When a (111) slab of bcc indium (4.3 Å thick layer) is calculated with PBEsol (remark: doubtful), the mean density of states in a window of roughly ±0.2 eV centred on EF is 0.392 states/eV per atom.

When a (11-20) slab of trigonal CSi3 (P3m1, no. 156) (5.1 Å thick layer) is calculated with r2SCAN, the mean density of states in a window of roughly ±0.2 eV centred on EF is 0.449 states/eV per atom.

When the (100) surface of FeMoAs2 (Pmn21) (10.0 Å film) is calculated with r2SCAN, the mean density of states in a window of roughly ±0.2 eV centred on EF is 0.525 states/eV per atom, the spin polarization near EF is -40.62 % and the maximum local spin moment is 2.731 μ_B.

When a (11-20) slab of hexagonal Co3Ge2 (P-6m2, no. 187) (5.9 Å thick layer) is calculated with PBE, the mean density of states in a window of roughly ±0.2 eV centred on EF is 1.085 states/eV per atom, the spin polarization near EF is -49.24 % and the maximum local spin moment is 1.130 μ_B.

When a (101) slab of L10 NiFe (6.2 Å thick layer) is calculated with PBEsol, the mean density of states in a window of roughly ±0.2 eV centred on EF is 0.941 states/eV per atom, the spin polarization near EF is -65.40 % and the maximum local spin moment is 2.815 μ_B.

We ran PBEsol on a (0001) film of Mn3Ir (about 8 Å thick) and found that its mean density of states in a window of roughly ±0.2 eV centred on EF is 1.196 states/eV per atom.

When a sheet of TiSSe (P3m1) (2 layers) is calculated with PBE+D3(BJ), the mean density of states in a window of roughly ±0.2 eV centred on EF is 0.241 states/eV per atom.

We ran r2SCAN on a 2D sheet of 1T-titanium diselenide (thickness of 2 layers) and found that its mean density of states in a window of roughly ±0.2 eV centred on EF is 0.225 states/eV per atom.

We ran LDA on trigonal RuWN2 (P3m1, no. 156) and found that its mean density of states in a window of roughly ±0.2 eV centred on EF is 0.550 states/eV per atom and its average Fermi velocity is 3.823 10⁵ m/s.

When a (11-20) slab of hexagonal ordered Hf0.25Zr0.75 (P-6m2, no. 187) (7.9 Å thick layer) is calculated with r2SCAN, the mean density of states in a window of roughly ±0.2 eV centred on EF is 0.778 states/eV per atom.

When a (010) slab of orthorhombic Fe3Ni2 (Fmmm, no. 69) (7.5 Å thick layer) is calculated with PBEsol, the mean density of states in a window of roughly ±0.2 eV centred on EF is 1.026 states/eV per atom, the spin polarization near EF is -51.62 % and the maximum local spin moment is 2.792 μ_B.

We ran PBEsol on Lu (P63/mmc) and found that its mean density of states in a window of roughly ±0.2 eV centred on EF is 1.733 states/eV per atom and its average Fermi velocity is 2.960 10⁵ m/s.

When a (001) slab of CrB-type calcium monosilicide (13.5 Å thick layer) is calculated with rVV10, the mean density of states in a window of roughly ±0.2 eV centred on EF is 0.232 states/eV per atom.

When a (110) slab of monoclinic NbW6 (C2/m, no. 12) (13.2 Å thick layer) is calculated with PBEsol, the mean density of states in a window of roughly ±0.2 eV centred on EF is 0.622 states/eV per atom.

We ran LDA on the (100) surface of IrNiSi2 (Pmn21) (7.0 Å film) and found that its mean density of states in a window of roughly ±0.2 eV centred on EF is 0.506 states/eV per atom.

When a (11-20) slab of trigonal TaSi3C4 (P3m1, no. 156) (7.8 Å thick layer) is calculated with PBEsol, the mean density of states in a window of roughly ±0.2 eV centred on EF is 0.166 states/eV per atom.

When tetragonal NbW2CrP2 (P4mm, no. 99) is calculated with PBE, the mean density of states in a window of roughly ±0.2 eV centred on EF is 0.540 states/eV per atom.

When a (110) slab of β-brass (CuZn) (Pm-3m, no. 221) (10.3 Å thick layer) is calculated with PBEsol, the mean density of states in a window of roughly ±0.2 eV centred on EF is 0.344 states/eV per atom.

We ran r2SCAN+D3(BJ) on a 2D sheet of orthorhombic tungsten ditelluride (Pmn21, no. 31) (1 layer thick) and found that its mean density of states in a window of roughly ±0.2 eV centred on EF is 0.132 states/eV per atom.

When a (111) slab of fluorite-type Al2Cu (16.5 Å thick layer) is calculated with WC, the mean density of states in a window of roughly ±0.2 eV centred on EF is 0.422 states/eV per atom.

We ran LDA on a sheet of MnPSe3 (C2/m) (2 layers) (remark: not the ground state) and found that its mean density of states in a window of roughly ±0.2 eV centred on EF is 0.257 states/eV per atom, its spin polarization near EF is 24.46 % and its maximum local spin moment is 4.451 μ_B.

When a (001) slab of alpha-Sr2VO4 (I4/mmm, no. 139) (6.3 Å thick layer) is calculated with PBEsol, the mean density of states in a window of roughly ±0.2 eV centred on EF is 0.393 states/eV per atom, the spin polarization near EF is 83.96 % and the maximum local spin moment is 0.541 μ_B.

When a (0001) slab of hcp ruthenium (12.9 Å thick layer) is calculated with PBEsol+SOC, the mean density of states in a window of roughly ±0.2 eV centred on EF is 1.031 states/eV per atom.

We ran PBEsol on a (100) slab of tetragonal VMoC (I-4m2, no. 119) (6.2 Å thick layer) and found that its mean density of states in a window of roughly ±0.2 eV centred on EF is 0.902 states/eV per atom.

We ran PBE on a (11-20) slab of hexagonal Ti2AlN (P63/mmc, no. 194) (7.4 Å thick layer) and found that its mean density of states in a window of roughly ±0.2 eV centred on EF is 0.625 states/eV per atom.

When a (11-20) slab of sudburyite (palladium antimonide) (P63/mmc, no. 194) (4.1 Å thick layer) is calculated with LDA, the mean density of states in a window of roughly ±0.2 eV centred on EF is 0.575 states/eV per atom.

We ran PBE+D3 on a (100) slab of ε-Ag3Sn (Pmmn, no. 59) (4.9 Å thick layer) and found that its mean density of states in a window of roughly ±0.2 eV centred on EF is 0.544 states/eV per atom.

When a (11-20) slab of rhombohedral HfNbC2 (R-3m, no. 166) (6.4 Å thick layer) is calculated with PBE, the mean density of states in a window of roughly ±0.2 eV centred on EF is 0.437 states/eV per atom.

When a 2D sheet of monoclinic PdTaNbS6 (Cm, no. 8) (thickness of 2 layers) is calculated with PBE+D3(BJ), the mean density of states in a window of roughly ±0.2 eV centred on EF is 0.156 states/eV per atom.

When a (001) slab of CoPtNi (approximately 13 Å in thickness, {0001}-oriented in the parent hexagonal frame, gold in place of the outermost platinum) is calculated with WC, the mean density of states in a window of roughly ±0.2 eV centred on EF is 1.309 states/eV per atom, the spin polarization near EF is -71.26 % and the maximum local spin moment is 1.884 μ_B.

When a (11-20) slab of HgIn (about 7 Å thick, with lead in place of the outermost mercury) is calculated with PBE (remark: doubtful), the mean density of states in a window of roughly ±0.2 eV centred on EF is 0.417 states/eV per atom.

When a (110) slab of cesium hexachlorotungstate(IV) (ca. 7 Å thick) is calculated with PBEsol, the mean density of states in a window of roughly ±0.2 eV centred on EF is 1.485 states/eV per atom.